Simulation summary

Within HSE06-D3//r²SCAN+rVV10, Si2Cl6 adsorbed on dried amorphous SiO2, with strained, exposed Si and 1.4 free OH per nm² (coverage 0.69 per nm², intact) (remark: the same calculation in r2SCAN+rVV10 missed its lab check; one small patch, and a learned potential made the glass; the surface is metastable, as it has a lower form; at best metastable, as a reacted form is lower in r2SCAN+rVV10) is found to have an electronic adsorption energy ΔE_ads, exothermic negative of -0.95 eV.